DFT results

rev-vdW-DF2 predicts that Ru(C2H5)Cl3 adsorbed on the Al/Ru-terminated RuAl(110) surface has a shortest Ru–Al bond length between adsorbate and surface of 2.32 Å, a shortest ruthenium-ruthenium bond from adsorbate to surface of 2.81 Å, a shortest C–Ru bond length between adsorbate and surface of 2.33 Å, a shortest H–Ru bond length between adsorbate and surface of 1.75 Å, a shortest Cl–Ru bond length between adsorbate and surface of 2.37 Å and a length of the Ru–C bond in the adsorbed state of 2.09 Å.
PBEsol on HSE06 geometries gives a pair made of substitutional Al on the Ge site and substitutional Al on the Ge site in quartz-type germania (charge -1, spin 1/2, about C1 symmetry, nucleus: O with 1 Ge at 1.71 Å and 1 Al at 1.73 Å, 2.73 Å from the atom with the most spin) an isotropic ¹⁷O HFCC of -6.34 MHz, a uniaxial hyperfine constant b of the oxygen-17 nucleus (A∥ = a + 2b) of -17.2 MHz, a ¹⁷O quadrupolar coupling constant CQ of -5.37 MHz and a Voronoi atomic spin population ρ of 0.111 electrons.
DFT-LDA gives a periodic anatase TiO2/HfO2 (001) heterostructure (5 and 1 cation planes in turn, stress-free, space group C2221, the ideal anatase cell's axes a ≤ b, single domain at 0 K and fixed strain) (remark: the same calculation in r2SCAN+rVV10 missed its lab check; functionals disagree on whether it's polar) an εr (E ⊥ layers, between ±1 MV/cm) of 21.5, an out-of-plane ΔP at E = 1 MV/cm of 1.82 μC/cm2 and a stored energy density at an out-of-plane field of 1 MV/cm of 0.91 J/cm³.
r²SCAN+rVV10 gives the reaction O-H* + O-SnCl3* → (O)2SnCl2* + HCl (later ligand exchange; following O-H* + SnCl4 → O-SnCl3* + HCl; the grafted Sn is bonded to one O and one OH of the surface) on amorphous SiO2 with 4.1 OH groups per square nanometer (1.45 nm² surface cell) (remark: not checked against measurements; one patch of a glass that a learned potential made) a ΔE_rxn (separated products) of 0.98 eV, a reaction energy ΔE before by-product desorption, products adsorbed of 0.57 eV and an energy of desorption of the gaseous product of 0.41 eV.
RPBE//rev-vdW-DF2 gives Al(N(CH3)2)3 adsorbed on Al/Sc-terminated Al3Sc(111) precovered with 6.9 Cl per nm² (surface cell area 2.03 nm²) (remark: the same calculation in rev-vdW-DF2 missed its lab check on clean surfaces; the layer rearranges into a higher form than its reference, and a lower one may exist) an Ead (negative = bound) of 1.50 eV and a change in adsorption energy relative to the clean surface (positive = weaker binding) of 1.82 eV.
r²SCAN+rVV10 gives a loss peak (mostly the O-H stretch of OH bonded to two Al; the higher in wavenumber of 2 such) in the infrared difference spectrum (after less before, reacting groups only, field normal to the surface, 20 cm-1 line width) of the step O-H* + Ru(EtCp)2 → O-Ru(EtCp)* + EtCpH on hydroxylated α-Al2O3(0001), with 15.3 bridging OH per nm² (1.4 nm² cell) (remark: not checked against measurements; the product may have lower forms) an integrated IR intensity of a single line as high as the loss peak, per cell of 25 km/mol.
HSE06 ΔSCF on r²SCAN+rVV10 geometries gives a Si atom (in Cl4Si2; bonded to Cl and Si, and to 3 N of the surface) of reacted Si2Cl6 (split into Cl4Si2 (on N and Si) and 2 × Cl (on Si)) on beta-Si3N4 (0001) (clean surface) (at a coverage of 0.67/nm²) (remark: not checked against measurements; the surface is metastable, as it has a lower form; other products may be lower) a ΔBE(Si 2p3/2) vs. Si bonded to 3 Cl and Si in Si2Cl6(g) of -0.74 eV.
HISS gives In on Si's site near the interface of amorphous SiO2 on amorphous InGaZnO4 (0.2 Å into the amorphous SiO2 from interface 1, at a site bonded to 4 O) (remark: one site in one model; involves a charge at which the stack's own anions bond to each other; a charge may be bound only by the small cell; the same calculation in HSE06 missed its lab check) a +1/0 CTL referenced to the VBM of amorphous InGaZnO4 of 0.54 eV.
ωB97X-D3(BJ) gives the gas-phase SiH(OCH3)3···AlH3 adduct formed prior to ligand exchange to SiH2(OCH3)2 and AlH2(CH3O) (singlet state) an entropy relative to the separated reactants at 298 K and 1 bar of -157.0 J/(mol K) and a net Hirshfeld charge on the first reactant moiety of 0.29 e.
RPBE on r²SCAN geometries predicts that one impact of a neutral 25 eV Ne atom on Si(100)-(2×1), with one H on each dimer atom (incident along the normal, on a line that passes 1.92 Å from Si 1.2 Å below the top and 0.14 Å from Si 2.5 Å below the top, slab at 0 K, at the moment of the greatest force on the projectile) (remark: not checked against measurements; one trajectory, not a mean) has an E_pot relative to the resting slab plus the isolated projectile of 16.70 eV.
HSE06 (partly with r²SCAN force constants) + T-matrix and Boltzmann transport predicts that substitutional vanadium on the Zn site in ZnInGaO4 (indium gallium zinc oxide) in R3m (ordered host, defect charge +3, carrier scattering of phonons omitted, direction-averaged) (remark: the same calculation in r2SCAN missed its lab check on dopants that give free carriers; the defect's scattering is probably a little low; the real, disordered material conducts heat much less well) has a n_defect for a 10% reduction in κL at 300 K of 1.7e+19 per cm³ and a n_defect for a 50% reduction in κL at 300 K of 3.9e+20 per cm³.
RPBE//r²SCAN+rVV10 gives the reaction HF(g) → HF(surface, split or whole) on GaN(10-10) whose top Ga and N atoms carry one OH and one H respectively, after adsorbing 6.1 HF per nm² (0.99 nm² surface cell) (remark: not checked against measurements; a rebuilt layer, which a real surface needn't reach) a coverage-averaged reaction energy, 0 → this coverage of -0.74 eV and a mean energy of reaction for raising the coverage from 4.1 per nm² to this value of -0.59 eV.